When a pair made of a gallium vacancy defect and sulfur incorporated on the arsenic sublattice in gallium monoarsenide (charge 0, spin 1, about Cs symmetry, nucleus: As with 3 Ga at 2.44 to 2.46 Å, with the most spin, mean of 2 alike) is calculated with r2SCAN on HSE06 geometries (remark: the ground state is unsure; the isotropic part lacks core polarization; in a test radical the isotropic part was over 25% off the all-electron value), the Fermi contact hyperfine constant of ⁷⁵As is 178 MHz and the axial hyperfine interaction parameter b for ⁷⁵As (where A∥ = a + 2b) is 64.0 MHz.